When the reaction O(surface) + F2(g) → 2 F(surface) + 1/2 O2(g) on F-substituted TiO2-terminated tetragonal SrTiO3(001), initially bare, with 7.4 O per nm² each swapped for 2 F (in-plane supercell area: 1.21 nm2) is calculated with HSE06//r2SCAN+rVV10 (remark: not checked against measurements; a rebuilt layer, which a real surface needn't reach; the slab may be too thin), the mean reaction energy between zero coverage and this coverage is -5.31 eV.